monoclinic HfO2, Y–Cu defect pair (Y_Hf–Cu_i), charge 0, atom: Cu with 5 O at 1.96 to 2.45 Å and 3 Hf at 2.49 to 2.77 Å, part of the defect / r2SCAN ΔSCF (remark: such values missed their lab check, which had only other elements) / Cu 2p core-level binding energy shift relative to substitutional Cu on the Hf site in charge state -3 2.81 eV / initial-state Cu 2p binding-energy shift with respect to the Cu_Hf defect with charge -3 3.08 eV / final-state contribution to the Cu 2p core-level shift relative to Cu on the Hf site in charge state -3 -0.27 eV